Formula	System	Method	Remark	Enthalpy at 298 K relative to the separated reactants [kJ/mol]
the product complex of the gas-phase ligand exchange RhF6 + SiCl4 → RhClF5 + SiCl3F	quartet	ωB97M-V//ωB97X-D3(BJ)	not checked against measurements	-150.2
the product complex of the gas-phase ligand exchange TiCpCl3 + Zn(C2H5)2 → Ti(C2H5)CpCl2 + Zn(C2H5)Cl	singlet	PW6B95-D3(BJ)//ωB97X-D3(BJ)	not checked against measurements	-58.6
product complex of the gas-phase protolysis MoHCp(CO)3 + HCl → MoHCl(CO)3 + CpH	multiplicity: singlet	PW6B95-D3(BJ)//ωB97X-D3(BJ)	not checked against measurements	59.9
product complex of the gas-phase ligand exchange Sb(N(CH3)2)3 + BH3 → SbH(N(CH3)2)2 + BH2N(CH3)2	multiplicity: singlet	r2SCAN-D4//ωB97X-D3(BJ)	not checked against measurements	-224.6
reactant complex of the gas-phase abstraction Co(acac)2 + O → Co(CH3C(O)CHC(CH2)O)(acac) + OH	sextet; acac: acetylacetonate	PW6B95-D3(BJ)//ωB97X-D3(BJ)	not checked against measurements	-100.4
reactant complex of the gas-phase oxidative addition Cu(hfac) + CH3CH2I → Cu(C2H5)(hfac)I	singlet; hfac: hexafluoroacetylacetonate	r2SCAN-D4//ωB97X-D3(BJ)	not checked against measurements	-124.8
product complex for the gas-phase ligand-exchange reaction Ti(CH₃)Cl₃ + Zn(C₂H₅)₂ → Ti(C₂H₅)(CH₃)Cl₂ + Zn(C₂H₅)Cl	multiplicity: singlet	r2SCAN-D4//ωB97X-D3(BJ)	not checked against measurements	-38.0
reactant complex of the gas-phase oxidative addition Rh(hfac)(CO)2 + N2H4 → Rh(hfac)(NH2)2(CO)2	singlet; hfac: hexafluoroacetylacetonate	ωB97M-V//ωB97X-D3(BJ)	not checked against measurements	-33.9